When the band of the Si-H stretch of SiH bonded to Ge and two Si (one mode per cell) at the reacting site before the step Cl* + H* → HCl(g) (at two bonded surface atoms (Ge-Cl and Ge-H)) on H/Si(110) (H-capped everywhere but the reacting site) (1.3 nm² cell) is calculated with r2SCAN+rVV10, the average length of the stretching bonds is 1.492 Å and the longitudinal Cartesian force constant between the bonded atoms is 16.1 eV/Å². When the band of the Si-O stretch of OH bonded to Si (mixed with the motion of the slab's own bonds; 2 modes per cell) at the reacting site after the step O-H* + Si(nPr)(OMe)3 → O-Si(nPr)(OMe)2* + MeOH on amorphous SiO2 with 4.1 OH per nm² (1.5 nm² cell) is calculated with DFT-PBEsol (remark: one small patch, and a learned potential made the glass; the product may have lower forms), the average length of the stretching bonds is 1.623 Å.